We ran HSE06 hybrid DFT on tantalum-site zirconium (11-fold site) in Ta5Cu4Ge4 (P-1) (1 in 10) and found that its density of states within about 0.4 eV of the Fermi energy is 0.236 states/eV per atom.
We ran r2SCAN meta-GGA on the neutral nickel vacancy (site 2 of 5) in Ni5Cu7 (Pmm2) (48-atom cell, Ni-rich) and found that its ΔEf is 1.11 eV.
When a (10-10) slab of Nb6C5N (P-31m) (4.6 Å film) is calculated with r2SCAN meta-GGA, the mean nearest-neighbor separation is 2.064 angstrom, the slab thickness d between the centres of the outermost atoms is 3.047 angstrom and the smallest interatomic separation is 2.024 angstrom.
When a (001) film of ZrMnGe (about 14 Å thick (on the ordered crystal's own axes), with Ta for the outermost Zr) is calculated with r2SCAN meta-GGA, the net magnetization is 1.01 μ_B/atom.
We ran DFT (PBEsol) on Ni2AuZn (I-4m2) and found that its density of states within about 0.2 eV of the Fermi energy is 1.036 states/eV per atom and its Fermi velocity averaged over the Fermi surface is 2.446 10⁵ m/s.
When a two-dimensional structure of Hf3S2SeTe3 (Cm) (1 layer) is calculated with rev-vdW-DF2 (remark: doubtful: it includes the strain energy of another functional's geometry), the E_f is -1.16 eV per atom.
When boron-site chlorine (site 1 of 3) in Ta3W3B4 (Cm) (1 in 12) is calculated with HSE06 hybrid DFT, the density of states within about 0.4 eV of the Fermi energy is 0.306 states/eV per atom.
We ran HLE17 on Ga substituting for Mn in MnCrF5 (C2/c) (1 in 4) and found that its total magnetization of the cell is 27.98 μB and its maximum site-projected spin moment is 4.697 μB.
We ran HSE06 hybrid DFT on a neutral O interstitial in SrBeAsH (P4/nmm) (32-atom cell, from the pure elements) (remark: doubtful: it includes the strain energy of another functional's geometry) and found that its ΔEf is -3.42 eV.
When a (100) slab of Zr2PtSi2Ge (Pmn21) (6.0 Å film) is calculated with HSEsol, the density of states within about 0.2 eV of the Fermi energy is 0.397 states/eV per atom.
When a (110) slab of ordered RuGe0.25Si0.75 (P4/mmm) (4.1 Å film) is calculated with r2SCAN meta-GGA, the work function is 4.76 eV.
When neutral antisite nickel on the cobalt sublattice in Co4NiSi5 (P4/m) (30-atom cell) is calculated with PBEsol+DMFT, the largest long-lived d-shell local moment in the paramagnetic state is 0.195 μB and the largest instantaneous d-shell moment m_inst is 1.310 μB.
We ran DFT (PBEsol) on copper-site zinc in Pt3CuAl2 (P4/mmm) (1 in 4) and found that its ΔE_sub is -0.59 eV.
When the (001) surface of YCoAl2 (Cmcm) (14.0 Å film) is calculated with WC, the density of states within about 0.2 eV of the Fermi energy is 0.685 states/eV per atom.
When the (110) surface of Ti2NbIn (P4/mmm) (4.7 Å film) is calculated with MS1 (remark: doubtful: it includes the strain energy of another functional's geometry), the E_surf is 1.83 J/m2.
We ran r2SCAN meta-GGA on a (010) slab of CuBiS2 (Fdd2) (9.7 Å film) (remark: doubtful: the cells may differ in a second way, such as a distortion that only some of them made, so their differences needn't come from the stated change) and found that its computed minimum direct energy gap is 1.293 eV. Experiment gives bulk CuBiS2 (Pnma) a band gap of 1.65 eV (approximate value).